| formula | space group | functional | remark | result |
|---|---|---|---|---|
| Hf-Mn-Al compound Hf2MnAl3 | P63/mmc | r²SCAN | - | shear elastic modulus 101 GPa; Young's modulus (Y) 236 GPa; Poisson's ratio 0.17; ρ_calc 8.05 g cm⁻³; inverse volume compressibility 121 GPa; elastic anisotropy index Aᵁ 0.01 |
| Zr3SiC2 | P63/mmc | r²SCAN | - | 400–700 nm absorption cross section per volume of a sphere in water in the small-particle limit 15 μm²/μm³; 700–1350 nm absorption cross section per volume of a sphere in water in the small-particle limit 5.1 μm²/μm³ |
| Hf-Ti-Ir compound Hf2TiIr3 | Immm | r²SCAN | - | interband contribution to ε2 at 0.5 eV 29; interband contribution to ε2 at 0.75 eV 37; interband contribution to ε2 at 1 eV 29; interband contribution to ε2 at 1.25 eV 27; interband contribution to ε2 at 1.5 eV 23; interband contribution to ε2 at 2 eV 21 |
| calcium nickel arsenide (Ca2NiAs2) | C2/m | r²SCAN | - | CIELAB lightness L* 69; CIELAB a* (+ red, − green) -2; b* coordinate in CIELAB colour space 0.00; CIELAB chroma C* 2 |
| double perovskite Sr2MnMoO6 | P21/c | r2SCAN+U | - | energy offset ΔE to the next same-spin valence band 0.00 eV |
| hafnium zirconium titanium oxide (HfZr2TiO) | P4/mmm | r²SCAN | - | atomic volume 17.4 Å3/atom |
| La-Au-Al compound LaAu3Al | P63/mmc | r²SCAN | - | interband contribution to ε2 at 0.5 eV 82; interband contribution to ε2 at 0.75 eV 55; interband contribution to ε2 at 1 eV 34; interband contribution to ε2 at 1.25 eV 23; interband contribution to ε2 at 1.5 eV 20; interband contribution to ε2 at 2 eV 16 |
| potassium samarium dysprosium sulfide (K3Sm2DyS6) | C2/m | HSE | 4f levels left out | theoretical minimum direct band gap 3.55 eV |
| Sr2Pt4ZnAl3 | P-4m2 | r²SCAN | - | CIELAB lightness L* 85; CIELAB a* (+ red, − green) -4; b* coordinate in CIELAB colour space 10; CIELAB chroma C* 11 |
| scandium nickel phosphide (Sc3Ni20P6) | Fm-3m | r²SCAN | - | 400–700 nm absorption cross section per volume of a sphere in water in the small-particle limit 15 μm²/μm³; 700–1350 nm absorption cross section per volume of a sphere in water in the small-particle limit 4.9 μm²/μm³ |
| copper platinum sulfide (Cu3Pt3S8) | R-3m | HSE | - | largest absolute integrated magnetization in any Cu atomic sphere 0.34 μB |
| Mo2TeSeS2 | P3m1 | r2SCAN+rVV10 | - | interband contribution to ε2 at 3 eV 14; interband contribution to ε2 at 5 eV 14 |
| Ba-In-Ga compound Ba3In2Ga3 | P63/mmc | r²SCAN | - | worst-axis ρ0λ 57.0 ×10⁻¹⁶ Ω m² |
| CsAuSiS3 | C2/m | HSE | - | theoretical minimum direct band gap 3.20 eV; theoretical band gap including spin-orbit coupling 2.78 eV; theoretical SOC-corrected minimum direct gap 3.12 eV |
| ThPo2 | P-3m1 | r2SCAN + SOC | - | spin-splitting energy ΔE (VB) 0.00 meV; coefficient α of the SOC-induced valence-band spin splitting 0.00 eV Å; magnitude of the conduction-band spin splitting 0.00 meV; coefficient α of the linear-in-k spin splitting in the conduction band 0.00 eV Å |
| BaAm(PO4)2 | C2/c | r²SCAN | - | P 3p PDOS per atom integrated over occupied states 1.0; normalized first moment of the occupied P 3p projected density of states about the VBM -5.20 eV; O 2p PDOS per atom integrated over occupied states 5.0; normalized first moment of the occupied O 2p projected density of states about the VBM -2.86 eV |
| Mg-Pt-In compound MgPt3In2 | P2/m | r²SCAN | - | partial DOS of Pt 5d states at EF per eV and Pt atom 0.20; partial DOS of In 5s states at EF per eV and In atom 0.063; partial DOS of In 5p states at EF per eV and In atom 0.27 |
| rubidium plutonium tin telluride (RbPuSnTe3) | P21/m | r2SCAN+rVV10 | - | formation energy -1.04 eV per atom |
| C24H8O6 | P21/c | r2SCAN+rVV10 | - | ΔE(VB1–VB2) 0.00 eV |
| barium lanthanum copper sulfide (Ba2LaCu5S6) | C2/m | r²SCAN | - | bulk/shear modulus ratio 1.88; longitudinal sound velocity 4.32 km s⁻¹; transverse sound velocity 2.41 km s⁻¹; vm 2.69 km s⁻¹; Debye temp. 291 K; lower limit of lattice thermal conductivity 0.67 W/mK |
| strontium arsenide (Sr3As14) | P21/c | r2SCAN+rVV10 shifted to the HSE06 gap | - | theoretical absorption threshold measured from the band-gap energy 0.19 eV; photon energy hν at the 10 per micron onset of direct absorption 2.04 eV; absorption coefficient at 589 nm from direct transitions 14 per μm; ideal solar cell efficiency for a 0.5 μm thick absorber with direct absorption only 23.6 % |
| Sc-Pd-Al compound Sc6Pd7Al16 | Fm-3m | r²SCAN | - | slope of ln(magnetic moment) vs. ln(volume) -0.29; inverse volume compressibility 123 GPa |
| Hf-Rh-Ir-Pt compound HfRhIrPt | Pmmm | r²SCAN | - | partial DOS of Hf 5d states at EF per eV and Hf atom 0.17; partial DOS of Rh 4d states at EF per eV and Rh atom 0.59; partial DOS of Ir 5d states at EF per eV and Ir atom 0.57; partial DOS of Pt 5d states at EF per eV and Pt atom 0.32 |
| C14H20N2O2 | P21/c | r2SCAN+rVV10 | - | E_hull 185 meV atom⁻¹; cohesive energy of the solid 4.62 eV per atom; ρ_calc 1.38 g cm⁻³ |